Zr4PtCu (P4/mmm), neutral platinum-on-zirconium antisite defect (Pt_Zr) (14-fold site), 24 atoms per supercell, pure elements as reference | DFT (PBEsol) | formation energy E_f 0.00 eV
Rb3TaS2Se2 (Fmm2), arsenic on the sulfur site (As_S), dopant: As, 12.5% | DFT (r2SCAN) | computed largest energy gap near the Fermi level 1.504 eV | computed highest occupied to lowest unoccupied eigenvalue gap 0.391 eV
ZrRhGa (P-62m), scandium on the zirconium site (Sc_Zr), dopant: Sc, 11.1% | DFT (r2SCAN) (remark: doubtful: the cells may differ in a second way, such as a distortion that only some of them made, so their differences needn't come from the stated change) | N(E) within ~0.4 eV of E_F 0.531 states/eV per atom
Ti2PtS4Se2 (Cm) | r²SCAN+D3(BJ) (remark: doubtful) | conduction-band effective mass 1.32 m_e